DFT results

hydroxylated α-cristobalite SiO2(101) (single silanols, 4.9 OH/nm²), band of the bend of OH bonded to Si (mixed with the Si-O stretch of OH bonded to Si; motion of the slab's own bonds; the 2nd highest in wavenumber of 3 such; one mode per cell) at the reacting site before the step Ge-O-H* + Hf(NMe2)4 → Ge-O-Hf(NMe2)3* + HNMe2 (earlier: GeCl4 binds at O-H and loses Cl as HCl, then H2O replaces the grafted group's Cl with OH, releasing HCl (three times)), cell covering 1.6 square nanometres by r2SCAN+rVV10 (remark: not checked against measurements) → out-of-plane IR intensity per cell 0.0 km/mol